Computed values

Q: What does r2SCAN meta-GGA give for Cu₂GeO₄ (space group C2/m)?
A: The volume is 10.6 Å3/atom.

Task: estimate the r2SCAN+D4 result for AuTe₂Br (space group Cmcm).
Answer: E_f -0.23 eV atom⁻¹

Q: What does HSE06 hybrid DFT give for Cu₄WSe₅ (space group I4̄)?
A: The computed bandgap is 1.89 eV.

Task: estimate the r2SCAN+rVV10 result for MgIn2Te4 (space group I-42m).
Answer: E_f -0.60 eV atom⁻¹

Q: What does HSE06 with spin-orbit coupling give for thallium monosulfide (TlS) (space group P6̄2m)?
A: The HSE06 direct–fundamental gap difference including SOC is 0.15 eV and the HSE06 band gap reduction due to spin-orbit coupling is 0.30 eV.

Task: estimate the r2SCAN meta-GGA result for Zr₂FeH₅ (space group I4cm).
Answer: maximum local magnetic moment 1.27 μ_B, magnetic polarization J 0.00 T and Fermi-level spin polarization magnitude 0.0 %

Q: What does DFT (PBE) give for TaVGeC (space group P63mc)?
A: The volume is 13.2 Å3/atom.

Task: estimate the r2SCAN+rVV10 result for TlInCl₂ (space group Fm3̄m).
Answer: net magnetic moment μ 0.00 Bohr magnetons per atom

Task: estimate the r2SCAN meta-GGA result for MgZn2-type CaCd₂.
Answer: E_f -0.38 eV atom⁻¹

Task: estimate the r2SCAN+rVV10 result for Li₂ScInBr₆ (space group C2/m).
Answer: mass density 4.09 g/cc, energy relative to the most stable decomposition products 38 meV atom⁻¹ and crystal binding energy relative to isolated atoms 3.49 eV atom⁻¹

Q: What does r2SCAN meta-GGA give for Eu₂BN₂I (space group C2/m)?
A: The computed bandgap is 0.16 eV.

Q: What does DFT (PBE) give for Sc₂Hf₅O₁₃ (space group P1)?
A: The computed bandgap is 4.24 eV.

Task: estimate the r2SCAN meta-GGA result for Ca₃Co₄Ga₄ (space group I4̄3m).
Answer: mass density 5.25 g/cc, energy relative to the most stable decomposition products 72 meV atom⁻¹, crystal binding energy relative to isolated atoms 3.61 eV atom⁻¹ and D(EF) 0.29 per eV per atom

Task: estimate the r2SCAN meta-GGA result for BaHfP2 (space group R-3m).
Answer: E_f -1.32 eV atom⁻¹

Q: What does DFT (PBE) give for TaRhB (space group Pnma)?
A: The mass density is 13.16 g/cc, the energy relative to the most stable decomposition products is 111 meV atom⁻¹, the crystal binding energy relative to isolated atoms is 7.28 eV atom⁻¹ and the D(EF) is 0.66 per eV per atom.

Task: estimate the r2SCAN meta-GGA result for SrCaBeZnSi₂ (space group P2₁/m) (without spin polarization).
Answer: shear modulus G 49 GPa and modulus of elasticity in tension 116 GPa